Computed values

* α-Al₂O₃(0001) bearing 15.3 bridging OH per nm² (hydroxylated), reaction O-H* + TiF4 → O-TiF3* + HF (first ligand exchange), cell area 1.37 nm²: r2SCAN+rVV10 length of the new titanium–oxygen bond in the reaction product 1.87 Å